DFT results

BaCaSn [Pnma]; HSE06 with spin-orbit coupling; difference between the direct and fundamental band gaps (HSE06+SOC): 0.05 eV; SOC-induced band gap narrowing (HSE06): 0.06 eV
hexagonal K7P3 [#194]; HSE06 with spin-orbit coupling; difference between the direct and fundamental band gaps (HSE06+SOC): 0.00 eV; SOC-induced band gap narrowing (HSE06): 0.02 eV
orthorhombic LiTl2CuSiTe4 [#21]; HSE06 with spin-orbit coupling; difference between the direct and fundamental band gaps (HSE06+SOC): 0.02 eV; SOC-induced band gap narrowing (HSE06): 0.38 eV
orthorhombic PtSnTe [#29]; HSE06 with spin-orbit coupling; difference between the direct and fundamental band gaps (HSE06+SOC): 0.13 eV; SOC-induced band gap narrowing (HSE06): 0.00 eV
Zr3Pt4Sb4 [I-42m]; HSE06 with spin-orbit coupling; difference between the direct and fundamental band gaps (HSE06+SOC): 0.45 eV; SOC-induced band gap narrowing (HSE06): 0.11 eV
orthorhombic CdTe [#61]; HSE06 with spin-orbit coupling; difference between the direct and fundamental band gaps (HSE06+SOC): 0.00 eV; SOC-induced band gap narrowing (HSE06): 0.26 eV
tetragonal ordered In0.375Al0.625As [#81]; HSE06 with spin-orbit coupling; difference between the direct and fundamental band gaps (HSE06+SOC): 0.00 eV; SOC-induced band gap narrowing (HSE06): 0.11 eV